DFT results

We ran r2SCAN on r2SCAN+rVV10 geometries on intact adsorbed EtSH on pristine Cu2O(111) (θ = 0.81 nm⁻²) (remark: another termination may be more stable; the surface is metastable, as it has a lower form) and found that its shift of the vacuum level by the adsorbate (relative to the adsorbate-free surface) is -0.95 eV.
We ran r²SCAN on Sc on Si's site next to interstitial C in 4H-SiC (P63mc) (on the quasi-cubic site of Si, net spin 0 μB at charge +1 and 1 μB at charge 0) (remark: such values missed their lab check) and found that its emission width at 0 K (electron capture at charge +1) is 0.38 eV and its emission width at 0 K (hole capture at charge 0) is 0.42 eV.